First-principles data

When Pd5Te (C2/m) is calculated with HSE06 hybrid DFT, the calculated energy band gap is 0.00 eV. As measured, Pd5Te (phase not stated) has a band gap of 0 eV (a metal, no gap).
We ran DFT (PBEsol) on Ti substituting for Sc in LiSc2RuO6 (P21/c) (1 in 8) (remark: not the ground state) and found that its total spin magnetic moment of the cell is 11 μ_B and its maximum local spin moment is 1.521 μ_B.
We ran DFT-LDA on Mo substituting for Ge in rutile GeO2 (P42/mnm) (1 in 8) (remark: doubtful: the moment doesn't fit the electron count, so bands are partly filled on this k-mesh) and found that its total spin magnetic moment of the cell is 1.25 μ_B and its maximum local spin moment is 0.940 μ_B.
We ran DFT (PBEsol) on a substitutional F impurity at the Cl site (4-fold site) in BeRbCl3 (C2/m) (substitution level 1/18) and found that its energy of substitution is -2.07 eV.
When a neutral N monovacancy (next to 5 Mo and 1 Ti) in Mo3Ti5N4 (Pmm2) (relative to the pure elements, supercell of 24 atoms) is calculated with r2SCAN meta-GGA, the formation energy E_f is 1.82 eV.
We ran r2SCAN meta-GGA on the (110) surface of V4Fe5Al (P4/mmm) (6.0 Å film) (remark: doubtful) and found that its surface energy is 2.35 J m⁻².
When the (010) surface of HfPtSi2 (Pmn21) (17.1 Å film) is calculated with r2SCAN meta-GGA, the surface energy is 1.85 J m⁻².
When Hg3STe2(100) surface (Imm2) (film thickness 8.9 Å) is calculated with optPBE-vdW, the EA is 4.73 eV.